According to DFT-r2SCAN, the hafnium–vacancy complex (Hf_Al–V_O) in α-Al2O3 (R-3c) (in the q = +1 charge state) (remark: such values missed their lab check, which had only other elements) has an initial-state shift in Al 2p core-electron binding energy (ΔCEBE) from its perfect-crystal value, for a single atom 2.3 Å from the defect center of 0.42 eV, an initial-state shift in Al 2p core-electron binding energy (ΔCEBE) from its perfect-crystal value, for a single atom 2.4 Å from the defect center of 0.28 eV and an initial-state shift in Al 2p core-electron binding energy (ΔCEBE) from its perfect-crystal value, for a single atom 2.6 Å from the defect center of 0.34 eV.